r2SCAN on r2SCAN+rVV10 geometries predicts that a free-standing GeO₂(110) thin film (rutile, P42/mnm, 6 cation layers) (2×1 cell, bare, doped with 1 Si for Ge per 36 Å² cell, dopants in the second cation layer) (remark: not checked against measurements) has a solution energy (taking up α-cristobalite and giving off rutile GeO2) of 0.632 eV per Si and a Δ(E_vac,near − E_vac,far) on doping (faces near to and far from the dopants) of 0.06 eV.